DFT results

ordered Ga0.5Al0.5As0.5Sb0.5 in P3m1, no. 156; PBEsol (remark: doubtful: the gap is so narrow that the bands may be inverted); conduction-band effective mass 0.11 m_e
Al2AsSb in R3m; PBE+D3; conduction-band effective mass 0.10 m_e
CdI2-type MgCl2, +0.5% (0001) biaxial strain; PBEsol+D3(BJ); conduction-band effective mass 0.36 m_e
InAlO3 in R32; PBE; conduction-band effective mass 0.26 m_e
Sr2ZrSnO6 in I4/m, no. 87, +0.75% (001) biaxial strain; PBEsol; conduction-band effective mass 0.51 m_e
Cd4P6ICl in C2, +1.6% biaxial strain in the (010) plane, other dimensions held; GLLB-SC; conduction-band effective mass 0.34 m_e
GeSi2N4 in Pm, no. 6, +2% (001) biaxial strain; GFN1-xTB (tight binding); conduction-band effective mass 0.85 m_e
LiAgCO3 in Cc, no. 9; LAK; conduction-band effective mass 0.63 m_e
GaInAlN3 in Imm2; LDA (remark: doubtful); conduction-band effective mass 0.29 m_e
InGa2PAs2 in Imm2, -3% biaxial strain in the (001) plane; PBE; conduction-band effective mass 0.05 m_e
GaAl3O6 in R3, +2% uniaxial strain along [11-20]; PBEsol; conduction-band effective mass 0.37 m_e
CaZn2N2 in P-3m1, no. 164, with the lattice vectors of SrZn2N2; r2SCAN; conduction-band effective mass 0.11 m_e